According to r²SCAN, the Zr0.7Ca0.3O1.7/Si3Ge heterojunction (remark: a learned potential made the glass; this method failed its lab check) has a mass density of the insulator of 4.410 g/cm³ and an ε∞ of the gate dielectric of 3.891. According to r²SCAN, the Sn0.9Si0.1O2/4H-SiC heterojunction (remark: a learned potential made the glass) has a mass density of the insulator of 5.418 g/cm³ and an ε∞ of the gate dielectric of 3.654. According to r²SCAN, amorphous In0.7Ti0.3O1N0.43 on 4H-SiC (remark: a learned potential made the glass) has a mass density of the insulator of 5.575 g/cm³. According to r²SCAN, amorphous P0.7Lu0.3O2.2 on GaN (remark: a learned potential made the glass) has a mass density of the insulator of 3.465 g/cm³ and an ε∞ of the gate dielectric of 2.231. At the r²SCAN level, the Y0.8Ta0.2O1.7/4H-SiC heterojunction (remark: a learned potential made the glass) shows a mass density of the insulator of 5.761 g/cm³ and an ε∞ of the gate dielectric of 3.906. According to r²SCAN, the La0.8Dy0.2O1.5/4H-SiC heterojunction (remark: a learned potential made the glass) has a mass density of the insulator of 6.527 g/cm³ and an ε∞ of the gate dielectric of 4.232. According to r²SCAN, amorphous ZrO2 on Si3Ge (remark: a learned potential made the glass; this method failed its lab check) has a mass density of the insulator of 5.262 g/cm³ and an ε∞ of the gate dielectric of 4.525. According to r²SCAN, the Hf0.7Nb0.3O1.84N0.2/GaN heterojunction (remark: a learned potential made the glass) has a mass density of the insulator of 7.185 g/cm³ and an ε∞ of the gate dielectric of 4.463. At the r²SCAN level, the Mg0.7Hf0.3O0.95N0.24/Si heterojunction (remark: a learned potential made the glass; this method failed its lab check) shows a mass density of the insulator of 5.596 g/cm³ and an ε∞ of the gate dielectric of 3.796. According to r²SCAN, amorphous B2O3 on Ga2AsP (remark: a learned potential made the glass; this method failed its lab check) has a mass density of the insulator of 1.553 g/cm³ and an ε∞ of the gate dielectric of 1.930. At the r²SCAN level, amorphous Ta0.6Ge0.4O2.3 on GaN (remark: a learned potential made the glass) shows a mass density of the insulator of 5.587 g/cm³ and an ε∞ of the gate dielectric of 3.335. According to r²SCAN, the Si0.6Al0.4O1.8/1L-MoS2 heterojunction (remark: a learned potential made the glass; this method failed its lab check) has a mass density of the insulator of 2.327 g/cm³ and an ε∞ of the gate dielectric of 2.228. According to r²SCAN, the Mg0.6Al0.4O0.87N0.22/4H-SiC heterojunction (remark: a learned potential made the glass) has a mass density of the insulator of 2.856 g/cm³ and an ε∞ of the gate dielectric of 3.073. At the r²SCAN level, the La2Si2O7/3C-SiC heterojunction (remark: a learned potential made the glass; this method failed its lab check) shows a mass density of the insulator of 4.480 g/cm³ and an ε∞ of the gate dielectric of 3.163. At the r²SCAN level, amorphous Sm0.9Ta0.1O1.6 on GaN (remark: a learned potential made the glass) shows a mass density of the insulator of 7.264 g/cm³ and an ε∞ of the gate dielectric of 4.015. At the r²SCAN level, the Ta0.6La0.4O2.1/GaN heterojunction (remark: a learned potential made the glass) shows a mass density of the insulator of 6.971 g/cm³ and an ε∞ of the gate dielectric of 3.985. At the r²SCAN level, the HfO1.71N0.19/1L-WS2 heterojunction (remark: a learned potential made the glass; this method failed its lab check) shows a mass density of the insulator of 9.211 g/cm³ and an ε∞ of the gate dielectric of 4.431. At the r²SCAN level, the Lu0.9Al0.1O1.5/1L-MoS2 heterojunction (remark: a learned potential made the glass; this method failed its lab check) shows a mass density of the insulator of 8.917 g/cm³ and an ε∞ of the gate dielectric of 3.624. At the r²SCAN level, the Si0.8La0.2O1.16N0.5/Si heterojunction (remark: a learned potential made the glass; this method failed its lab check) shows a mass density of the insulator of 3.367 g/cm³ and an ε∞ of the gate dielectric of 3.015. At the r²SCAN level, the Hf2Y2O7/AlGaAs2 heterojunction (remark: a learned potential made the glass; this method failed its lab check) shows a mass density of the insulator of 7.044 g/cm³ and an ε∞ of the gate dielectric of 3.930. According to r²SCAN, amorphous Hf0.9Si0.1O2 on Si3Ge (remark: a learned potential made the glass; this method failed its lab check) has a mass density of the insulator of 8.129 g/cm³ and an ε∞ of the gate dielectric of 3.819. According to r²SCAN, amorphous Al0.5Y0.5O1.29N0.14 on Ge (remark: a learned potential made the glass; this method failed its lab check) has a mass density of the insulator of 4.053 g/cm³ and an ε∞ of the gate dielectric of 3.421. At the r²SCAN level, the Ta0.9Ga0.1O2.4/4H-SiC heterojunction (remark: a learned potential made the glass) shows a mass density of the insulator of 6.617 g/cm³ and an ε∞ of the gate dielectric of 3.832. At the r²SCAN level, the Sc2Si2O7/GaN heterojunction (remark: a learned potential made the glass) shows a mass density of the insulator of 2.704 g/cm³ and an ε∞ of the gate dielectric of 2.813. According to r²SCAN, the MgO0.61N0.26/1L-WSe2 heterojunction (remark: a learned potential made the glass; this method failed its lab check) has a mass density of the insulator of 2.766 g/cm³ and an ε∞ of the gate dielectric of 3.708. According to r²SCAN, the B0.8Ti0.2O1.6/GaN heterojunction (remark: a learned potential made the glass) has a mass density of the insulator of 1.938 g/cm³ and an ε∞ of the gate dielectric of 2.440.